{"formula": "amorphous SiO2 with 4.1 OH/nm²", "case": "reaction O-H* + Ru(cymene)(chd) → O-Ru(chd)(cymene·H)* (Ru(cymene)(chd) = (1,3-cyclohexadiene)(p-cymene)ruthenium), lateral cell area: 1.45 nm²", "xc": "rev-vdW-DF2//r2SCAN+rVV10", "remark": "r2SCAN+rVV10 missed its lab check on barriers; a lower path may exist; one patch of a glass that a learned potential made; the reference surface relaxed to a lower form; the slab has a lower form", "ΔE‡ relative to the separated reactants [eV]": 0.26}
{"formula": "amorphous Al2O3 with 7.2 OH/nm²", "case": "reaction O-H* + HfCl4 → O-HfCl3* + HCl at a full inhibitor layer of (dimethylamino)trimethylsilane (bound by SiMe3(NMe2) + H* → SiC3H9* + C2H7N; 2.7 per nm²), lateral cell area: 1.11 nm²", "xc": "ωB97M-V//r2SCAN+rVV10", "remark": "not checked against measurements; one patch of a glass that a learned potential made; the slab has a lower form", "ΔE‡ relative to the separated reactants [eV]": -0.27, "energy barrier with respect to the adsorbed state [eV]": 0.81, "ΔETS = ETS(with inhibitor) − ETS(without inhibitor), best site on each surface [eV]": 1.65, "adsorbed-product state energy with respect to the isolated reactants [eV]": -0.49, "reaction energy between isolated reactants and isolated products [eV]": -0.44}
{"formula": "hydroxylated monoclinic HfO2(-111) surface with terminal and bridging OH densities of 2.3 and 2.3 nm⁻², respectively", "case": "reaction Mo(CO)6 → Mo(CO)5* + CO (neutral ligand's displacement), 1.31 nm² slab cell", "xc": "rev-vdW-DF2//r2SCAN+rVV10", "remark": "not checked against measurements; the barrier may be largely the molecule's release from another site", "ΔETS with reactants at infinite separation as reference [eV]": 0.53, "ΔE‡_rev (adsorbed products) [eV]": 0.65}
{"formula": "bare Ru(0001) slab", "case": "reaction Hf(NMe2)4 → Hf(NMe2)3* + NMe2* (Hf(NMe2)4 = tetrakis(dimethylamido)hafnium) at a full inhibitor layer of 1-hexyne (bound by BuCCH → C6H9* + ½ H2; 6.3 per nm²), lateral cell area: 1.57 nm²", "xc": "r2SCAN+rVV10", "remark": "not checked against measurements; a structure isn't fully relaxed; a surface atom is drawn up, over an unknown barrier; from a constrained structure, not a true saddle", "ΔE‡ relative to the separated reactants [eV]": 7.81, "energy barrier with respect to the adsorbed state [eV]": 8.46, "ΔETS = ETS(with inhibitor) − ETS(without inhibitor), best site on each surface [eV]": 11.01}
{"formula": "amorphous Si3N4 with 4.3 NH2 and 4.3 NH per nm²", "case": "reaction [C7H5O2]* + Ru(EtCp)2 → EtCp* + [C7H5O2]Ru(EtCp) (Ru(EtCp)2 = bis(ethylcyclopentadienyl)ruthenium) at a full inhibitor layer of benzoic acid (bound by PhCOOH + NH2* → C7H5O2* + NH3; 4.3 per nm²), 1.16 nm² cell", "xc": "optB88-vdW//r2SCAN+rVV10", "remark": "not checked against measurements; from a constrained structure, not a true saddle; its edge-sharing tetrahedra may be unusually reactive; one patch of a glass that a learned potential made; the slab has a lower form", "ΔE‡ relative to the separated reactants [eV]": 10.05, "energy barrier with respect to the adsorbed state [eV]": 10.98}
{"formula": "pristine TiN(100)", "case": "reaction Mo(PhEt)2 → Mo(PhEt)* + PhEt* (Mo(PhEt)2 = bis(ethylbenzene)molybdenum) at a full inhibitor layer of trimethoxy(propyl)silane (bound by Si(nPr)(OMe)3 → SiC5H13O2* + CH3O*; 1.7 per nm²), less one molecule per cell,, lateral cell area: 1.78 nm²", "xc": "rev-vdW-DF2//r2SCAN+rVV10", "remark": "not checked against measurements; a spectator ligand has slipped on or left its metal; an unconfirmed saddle; its electronic state is in doubt", "ΔE‡ relative to the separated reactants [eV]": 1.34, "energy barrier with respect to the adsorbed state [eV]": 2.14, "ΔETS = ETS(with inhibitor) − ETS(without inhibitor), best site on each surface [eV]": 1.13}
{"formula": "bare W(110) slab", "case": "reaction Hf(OiPr)4 → C12H27HfO4* + H* (by C-H scission; Hf(OiPr)4 = tetraisopropoxohafnium) at a full inhibitor layer of aniline (bound by aniline → C6H6N* + ½ H2; 2.0 per nm²), lateral cell area: 1.48 nm²", "xc": "rev-vdW-DF2//r2SCAN+rVV10", "remark": "not checked against measurements", "ΔE‡ relative to the separated reactants [eV]": -0.18, "energy barrier with respect to the adsorbed state [eV]": 1.40, "ΔETS = ETS(with inhibitor) − ETS(without inhibitor), best site on each surface [eV]": 2.59}
{"formula": "bare Cu(111)", "case": "reaction AlMe2(OiPr) → AlMe(OiPr)* + Me* (AlMe2(OiPr) = isopropoxodimethylaluminium) at a full inhibitor layer of butanethiol (bound by BuSH → C4H9S* + ½ H2; 6.1 per nm²), 1.48 nm² cell", "xc": "optB88-vdW//r2SCAN+rVV10", "remark": "not checked against measurements; from a constrained structure, not a true saddle; the inhibitors move aside, over an unknown barrier", "ΔE‡ relative to the separated reactants [eV]": 4.31, "energy barrier with respect to the adsorbed state [eV]": 4.85, "ΔETS = ETS(with inhibitor) − ETS(without inhibitor), best site on each surface [eV]": 5.10}
{"formula": "bare Mo(110) slab", "case": "reaction Ru(tmm)(CO)3 → Ru(tmm)(CO)3* (between the inhibitors; Ru(tmm)(CO)3 = tricarbonyl(trimethylenemethane)ruthenium) at a full inhibitor layer of bis(dimethylamino)dimethylsilane (bound by SiMe2(NMe2)2 → SiC6H17N2* + ½ H2; 2.0 per nm²), lateral cell area: 1.54 nm²", "xc": "rev-vdW-DF2//r2SCAN+rVV10", "remark": "not checked against measurements; the inhibitors move aside, over an unknown barrier; the top may be a constrained point on the way into the layer", "ΔE‡ relative to the separated reactants [eV]": -0.03, "energy barrier with respect to the adsorbed state [eV]": 0.35}